Calculated properties

A Ga atom (with a share of the trapped electrons; neighbours O at 1.89, 1.90 and 1.95 Å; nearest metal Zn at 2.50 Å; 1.47 Å from the defect) at an O vacancy (charge 0; the missing O was bonded to 1 Ga and 2 Zn; nearest metals Ga at 1.5 Å, Zn at 1.5 Å, Zn at 2.2 Å, Ga at 3.2 Å and Ga at 3.6 Å) in amorphous InGaZnO4 was studied in r²SCAN (remark: not checked against measurements; a learned potential made the glass; with the core hole its sign may differ), where its Ga 1s XPS binding energy shift (initial-state approximation) referenced to the mean of all Ga sites in the defect-free film equals -0.07 eV and its Ga 1s binding energy shift in the initial-state approximation, relative to the same atom without the defect equals 0.26 eV.
A Ga atom (bonded to 4 O; 3.99 Å from the defect) at interstitial H (charge +1; as a hydroxyl; nearest metals Ga at 2.3 Å, Ga at 2.4 Å, Ga at 2.4 Å, Ga at 2.8 Å and Ga at 3.0 Å) in amorphous Ga2O3 was studied in r²SCAN (remark: not checked against measurements; a learned potential made the glass; without the cell's charged background, about 0.2 eV higher per unit of positive charge; with the core hole its sign may differ), where its Ga 1s XPS binding energy shift (initial-state approximation) referenced to the mean of all Ga sites in the defect-free film equals 0.32 eV and its Ga 1s binding energy shift in the initial-state approximation, relative to the same atom without the defect equals 0.06 eV.